Task: estimate the r2SCAN meta-GGA result for ordered Mg0.5Cd0.5Te0.75Se0.25 (C2, no. 5) (remark: signs depend on the cell's orientation).
Answer: second-harmonic coefficient (d23) 20.1 pm/V, second-harmonic coefficient (d16) -19.6 pm/V, second-harmonic coefficient (d14) 13.3 pm/V and second-harmonic coefficient (d22) 0.23 pm/V

Q: What does r2SCAN meta-GGA give for YAl3N4 (Cm, no. 8) (remark: signs depend on the cell's orientation)?
A: The second-harmonic coefficient (d32) is 11.1 pm/V, the second-harmonic coefficient (d13) is 3.40 pm/V, the second-harmonic coefficient (d31) is -3.21 pm/V, the second-harmonic coefficient (d12) is 1.79 pm/V, the second-harmonic coefficient (d33) is 0.19 pm/V and the second-harmonic coefficient (d11) is 0.00 pm/V.